First-principles data

When BC2N in Pmm2 (+4.5% uniaxial strain along [010]) is calculated with PBE+D3, the V/N is 6.1 Å³/atom.
We ran PBE on cubic perovskite PbSnO₃ in Pm3̄m (on the lattice of CaSnO3) and found that its lowest zone-centre optic mode frequency (negative when imaginary) is -108.5 cm-1.